First-principles data

Crystal, Space group, System, Theory, Result
LaSr3Pd, I4mm, -, HSE03, lowest optical phonon at the zone centre (negative if imaginary) 58.27 cm⁻¹
C4H14Cl2CoN2O6, P21/c, -, HSE06, formation energy -0.8 eV per atom
In2WO6, I-42m, -, PBEsol, elastic Debye temperature 362.3 K
Mo3GeSi5, I4mm, -, r²SCAN, lattice constant a 3.223 Å; lattice constant c 23.66 Å; density 6.767 g/cm³; mean distance to the nearest neighbour 2.592 Å; shortest distance from Mo to its first shell of neighbours 2.606 Å; longest distance from Mo to its first shell of neighbours 2.763 Å
Zn5HgSSe5, R3, -, Stillinger-Weber (force field), lowest optical phonon at the zone centre (negative if imaginary) 71.99 cm⁻¹
Ga4N2PAs, P3m1, "ordered, space group P3m1, 40% unlike pairs", PBEsol+D3(BJ), density of states within about 0.4 eV of the Fermi level 0.084 states/eV per atom
Au2Bi2O2SSe, P4mm, -, HSE06+D3, density 11.04 g/cm³; mean distance to the nearest neighbour 2.518 Å; lattice constant a 3.918 Å; lattice constant c 9.353 Å; mean distance from the Au site to its 8 nearest neighbours 2.756 Å
TiNi5Cu10, Cmmm, -, PBEsol, volume 11 Å³ per atom
C2H4P4, Cc, at 1.5 GPa, LDA, calculated band gap 1.6 eV
Pt8Ni, I4/mmm, -, LDA, density of states within about 0.2 eV of the Fermi level 1.672 states/eV per atom; spin polarisation near the Fermi level -22.63 %; largest spin moment on one atom 0.719 μB
SbSe2, C2/m, (001) in-plane biaxial strain of +2%, r2SCAN50, calculated band gap 3.4 eV
mu-phase Ta6Ni7, -, -, HSE06, volume 14 Å³ per atom